DFT results

r2SCAN+U with independent particles and r2SCAN+U's gap gives Mg₈V₅O₁₆ (P1) a spread of the onset of absorption between polarisations of 0.25 eV, an electronic permittivity by independent particles of 4.89, an absorption coefficient at 589 nm of 0.89 per μm and a limiting solar efficiency of a film 50 nm thick of 4.2 %.
r2SCAN+rVV10 with independent particles and HSE06's gap gives γ-copper iodide (F-43m) (gap: HSE06, wavelength: 589, thickness: 500) a spread of the onset of absorption between polarisations of 0.00 eV, an absorption coefficient at 589 nm of 0.00 per μm, a limiting solar efficiency of a film 500 nm thick of 7.7 % and an electronic permittivity by independent particles of 5.32. As measured, it has an electronic permittivity of 5.5 (zincblende).
r2SCAN with independent particles and r2SCANh's gap gives ZnAlSbTe (R3m) (gap: own, wavelength: 589, thickness: 500) a spread of the onset of absorption between polarisations of 0.36 eV, an absorption coefficient at 589 nm of 0.00 per μm, a limiting solar efficiency of a film 500 nm thick of 13.8 % and an electronic permittivity by independent particles of 8.37.
r2SCAN with independent particles and HSE06's gap predicts that Ca₂Ti₃O₈ (C2/m) (gap: HSE06, wavelength: 589, thickness: 500) has a spread of the onset of absorption between polarisations of 0.05 eV, an absorption coefficient at 589 nm of 0.00 per μm, a limiting solar efficiency of a film 500 nm thick of 0.0 %, an electronic permittivity by independent particles of 4.26 and a Abbe number of 26.3.
r2SCAN with independent particles and r2SCANh's gap gives InGaSe₃ (P6₁) (gap: own, wavelength: 589, thickness: 500) a spread of the onset of absorption between polarisations of 0.10 eV, an absorption coefficient at 589 nm of 0.00 per μm, a limiting solar efficiency of a film 500 nm thick of 11.4 % and an electronic permittivity by independent particles of 6.57.
r2SCAN with independent particles and HSE06's gap gives Zn₃In₂O₆ (P1) a spread of the onset of absorption between polarisations of 0.25 eV, an electronic permittivity by independent particles of 3.87, a limiting solar efficiency of a film 500 nm thick of 11.9 % and an absorption coefficient at 589 nm of 0.00 per μm.
r2SCAN with independent particles and HSE06's gap predicts that chalcopyrite ZnSiAs2 (I-42d) has a spread of the onset of absorption between polarisations of 0.14 eV and an electronic permittivity by independent particles of 10.40. Experiment gives ZnSiAs2 (I-42d) an electronic permittivity of 10.308 (in the basal plane).
r2SCAN+rVV10 with independent particles and G0W0's gap gives chalcostibite copper antimony disulfide (gap: G0W0, wavelength: 589, thickness: 30) a spread of the onset of absorption between polarisations of 0.11 eV, an absorption coefficient at 589 nm of 28.16 per μm, a limiting solar efficiency of a film 30 nm thick of 15.0 % and an electronic permittivity by independent particles of 12.61.